Computed values

C4H7N8NaO3 [P-1, #2] by r2SCAN+rVV10 → elastic constant (C45) -0.3 GPa, elastic constant (C46) 1.5 GPa, elastic constant (C56) -0.3 GPa
As2NaO6Rb [C2/c, #15] by HSE06 → calculated band gap 4.98 eV
Na2ScCrF8 [Cmmm] by HSE06 → calculated band gap 5.39 eV
TaAu5 [P4/mmm] by r2SCAN → volume 17.5 Å³/atom
AlBa2Pd2 [C2/c, #15] by r2SCAN → colour CIELAB (L*) 78, colour CIELAB (a*) 1, colour CIELAB (b*) 7, colour CIELAB (C*) 7
B2GaRh5Sc2 [P4/mbm, #127] by r2SCAN → interband ε2 (0.5 eV) 41, interband ε2 (0.75 eV) 44, interband ε2 (1 eV) 27, interband ε2 (1.25 eV) 24, interband ε2 (1.5 eV) 23, interband ε2 (2 eV) 19
NiScTeO6 [P42nm] by r2SCAN+U → electrons per atom (filled shells, Ni 3d) 8.0, band centre from the valence band top (filled shells, Ni 3d) -3.40 eV, electrons per atom (filled shells, Sc 3d) 1.1, band centre from the valence band top (filled shells, Sc 3d) -3.14 eV, electrons per atom (filled shells, Te 5s) 0.7, band centre from the valence band top (filled shells, Te 5s) -9.76 eV
Yb2Si2O7 [C2/m] by r2SCAN → electrons per atom (filled shells, Yb 5d) 1.1, band centre from the valence band top (filled shells, Yb 5d) -3.13 eV, electrons per atom (filled shells, Yb 4f) 13, band centre from the valence band top (filled shells, Yb 4f) -1.23 eV, electrons per atom (filled shells, Si 3p) 0.9, band centre from the valence band top (filled shells, Si 3p) -4.34 eV
Mg8RhAg2 [Immm] by r2SCAN → nearest neighbours (Mg–Rh) 2.79 Å, nearest neighbours (Mg–Ag) 2.80 Å
Ba3Ag3In [Cmcm] by r2SCAN (remark: metallic, and in good metals electrons carry most of the heat) → bulk over shear modulus 2.80, longitudinal sound speed 2.71 km/s, transverse sound speed 1.33 km/s, mean sound speed 1.49 km/s, Debye temperature 139 K, minimum lattice thermal conductivity 0.29 W/(m K)
AuK2Rb3Sb2 [R-3m, #166] by r2SCAN+rVV10 → mean electron effective mass 0.23 m_e
Ac3K4S8U [R-3m, #166] by r2SCAN+rVV10 → formation energy -2.08 eV/atom